AgTaO3 [R3c] was studied in BEEF-vdW, where its formation energy from the elements equals -2.0 eV atom⁻¹.
Within r2SCAN-L, ytterbium hexaboride [Pm-3m, No. 221] is found to have a formation energy from the elements of -0.5 eV atom⁻¹.
Within B3LYP, ZrPt [Cmcm] is found to have a formation energy from the elements of -1.3 eV atom⁻¹. As measured, it has a formation enthalpy of -190 kJ/mol.
C14 TiCr2 [P63/mmc, No. 194] was studied in MS2, where its formation energy from the elements equals 0.1 eV atom⁻¹.